DFT results

Compound, Space group, Functional, Remark, Energy relative to the I4mm order [meV/atom]
Ni4PdCoPt2Si4, Amm2, HSEsol, doubtful: it includes the strain energy of another functional's geometry, -8.532
GaAlPd5Ca, Cmcm, OFR2, doubtful: it includes the strain energy of another functional's geometry, -0.373